Computed values

formula  case  functional  remark  result
isolated Ag adatom on Au(111) at an A step (square microfacet)  -  transition-state theory on RPBE with r2SCAN+rVV10's prefactor  the same calculation in r2SCAN+rVV10 missed its lab check on barriers  intralayer hop rate per path on the terrace, 25 °C 4.1e+10 s⁻¹
hydroxyl-terminated monoclinic HfO₂(1̄11) with 2.3 terminal and 2.3 bridged OH per nm²  band of the Mo-Cl stretch of Cl bonded to Mo (mixed with the Hf-O stretch of O bonded to Hf and Mo; one mode per cell) at the reacting site before the step O-H* + O-MoO2Cl* → (O)2MoO2* + HCl (earlier: MoO2Cl2 binds at O-H and loses Cl as HCl), 1.3 nm² cell  rev-vdW-DF2  not checked against measurements; other bonds also changed, which the equation doesn't show  infrared band strength per cell for out-of-plane polarisation 0.9 km/mol
3-atom Ag cluster on the clean TiSi₂ (C54) (001) surface  lowest form found, including any reaction with the surface  r2SCAN+rVV10  may include a change of the surface itself; it reacts with the surface, and a lower structure may well be missing; the thin slab distorts; the surface is metastable, as it has a lower form  shortest intracluster Ag–Ag distance 2.76 Å; shortest interatomic distance to Si in the surface 2.46 Å; q_B(cluster) -0.74 e; Σm_Hirshfeld over the cluster atoms (spin only) 0.0 Bohr magnetons; cluster–substrate binding energy excluding the relaxation of the detached cluster (positive = bound) 5.94 eV
the gas-phase dissociative electron attachment e⁻ + PH2(NiPr2) → PH(NiPr2)⁻ + H  -  ωB97M-V//ωB97X-D3(BJ)  not checked against measurements  E_th (thermochemical, 0 K) 2.39 eV
gas-phase dissociation SeCl(OtBu)⁻ → Se(OtBu)⁻ + Cl  -  ωB97M-V//ωB97X-D3(BJ)  not checked against measurements  fragmentation energy at 0 K 2.53 eV
one H atom captured in an O vacancy in a-InGaZnO_x (In:Ga:Zn = 2:1:2)  mean over sites  HSE06 (relaxed in HSE06) + transition-state theory with r2SCAN prefactors  a learned potential made the glass; not checked against measurements; in r2SCAN it would probably ionise first at some sites  log₁₀ Γ (Γ in s⁻¹), minimum-barrier hop from metal-bonded H to hydroxyl, charge +1, T = 100 °C -2.4; log₁₀ Γ (Γ in s⁻¹), minimum-barrier hop from metal-bonded H to hydroxyl, charge +1, T = 250 °C 2.0
CO on the bare GaP(110) surface  coverage 0.80 per nm², intact  ωB97M-V//r2SCAN+rVV10  the same calculation in r2SCAN+rVV10 missed its lab check  adsorption energy E_ads (negative = exothermic) -0.38 eV
surface reaction MoO₂Cl₂* → MoOCl₂* + O* on silicon-terminated tetragonal MoSi₂(112) precovered with 6.5 CH₃/nm²  1.24 nm² cell  harmonic transition-state theory on r2SCAN+rVV10//rev-vdW-DF2  the same calculation in rev-vdW-DF2 missed its lab check on clean surfaces' barriers; the layer has a lower arrangement that the search missed; the surface itself rearranges; the layer rearranges into a higher form than its reference, and a lower one may exist; may include a further rebuilding of the surface; may be too fast, as any rise to the separated fragments isn't counted  common logarithm of the reaction probability per surface collision from the gas phase at 300 °C, layer blocking not included 0.0
the reaction Ta(CH3)3Cl2* → Ta(CH3)2Cl2* + CH3* on Si-terminated TaSi2(10-12) precovered with 6.5 I per nm²  1.53 nm² cell  RPBE//rev-vdW-DF2  the surface itself rearranges; the layer rearranges into a higher form than its reference, and a lower one may exist; the search may have missed a lower arrangement of the layer; only an estimate, as no saddle converged; it binds differently on the clean surface  change in apparent activation energy relative to the clean surface, both measured from the gas phase 1.90 eV
CCO* → CO* + C* on Rh(100)  -  harmonic transition-state theory on rev-vdW-DF2  this method missed its lab check on barriers  log10(k_f/s⁻¹) at 200 °C 8.6; log10(k_f/s⁻¹) at 300 °C 9.3; log10(k_f/s⁻¹) at 400 °C 9.8; log10 of the reverse reaction rate per site in s⁻¹ at unit coverages and 300 °C -0.5
interstitial F in amorphous In-Ga-Zn oxide (In:Ga:Zn = 5:1:6)  -  HISS  a learned potential made the glass; not checked against measurements; a lower hop is often missed; one hop doesn't show how mobile it is  site-to-site standard deviation of the lowest single-hop migration barrier of F in charge state -1 0.51 eV
α-cristobalite SiO2(101) with 4.9 single silanols per nm²  C atom (in C10H26HfN3; bonded to 2 H, N and C; one of 5 alike) of the adsorbed product of the step O-Hf(NEt2)3* → O-Hf(NHEt)(NEt2)2* + CH2=CH2 (earlier: Hf(NEt2)4 binds at O-H and loses NEt2 as HNEt2), coverage 0.61 per nm²  PBEsol ΔSCF on r2SCAN+rVV10 geometries  not checked against measurements; the product may have lower forms  core-level C 1s binding-energy shift (relative to C bonded to 2 H, N and C in gaseous Hf(NEt2)4, a mean over 8 such atoms) 0.07 eV